First-principles data

compound  space group  method  result
Nd3Tl4 intermetallic  No. 148  DFT (PBE)  formation energy from the elements -0.4 eV/atom
V3Pd2H3  I4/mmm  DFT (r2SCAN)  theoretical density 8.06 g cm⁻³; cohesive energy E_c 3.88 eV/atom
chalcopyrite TlAgS2  -  hybrid DFT (HSE06)  magnetic moment 0.0 μB/atom
Fe1 Ge2 Se5  No. 20  DFT (r2SCAN)  magnetic moment 0.0 μB/atom